Calculated properties

Crystal	System	Method	Energy spacing of the two most stable electronic configurations identified at an interatomic distance of 1.5 Å [eV]	Energy spacing of the two most stable electronic configurations identified at an interatomic distance of 1.6 Å [eV]	Energy spacing of the two most stable electronic configurations identified at an interatomic distance of 1.8 Å [eV]	Energy spacing of the two most stable electronic configurations identified at an interatomic distance of 2 Å [eV]	Energy spacing of the two most stable electronic configurations identified at an interatomic distance of 2.2 Å [eV]
pair of neutral He and Re atoms in vacuum	lowest-lying electronic state obtained	scalar-relativistic r2SCAN	0.07	0.42	0.63	0.79	0.92